Simulation summary

- wurtzite ZnO (P63mc), F on O's site next to a vacancy of O, charge +1, Cs symmetry: RPBE at r2SCAN's lattice mean F–Zn distance (defect F to 3 Zn neighbours) 2.150 Å